DFT results

tetragonal Sn3Si2 [I4_1/amd]
functional: GFN1-xTB (tight binding)
elastic constant C44: 25.96 GPa
Poisson's ratio (Hill average): 0.356
Vickers hardness (empirical estimate): 3.163 GPa
longitudinal speed of sound in a polycrystal: 4.399 km/s
transverse speed of sound in a polycrystal: 2.082 km/s
elastic Debye temperature: 228.8 K